CHNH2* → CNH2* + H* on the Mo/N-terminated β-Mo2N(001) surface; r2SCAN+rVV10//rev-vdW-DF2 (remark: not checked against measurements); reaction energy relative to isolated adsorbed species, without coadsorbate interactions: -0.51 eV
an extra Ru atom in amorphous Ta4N5, relaxed from the largest voids, mean over sites; RPBE on r2SCAN geometries (remark: the same calculation in r2SCAN missed its lab check; a learned potential made the glass; the glass settled further at some sites; single hops understate the barrier to diffusion); lowest hopping barrier (single jump): 1.05 eV; solution energy at the saddle point of the lowest-barrier hop, relative to bulk Ru: 2.16 eV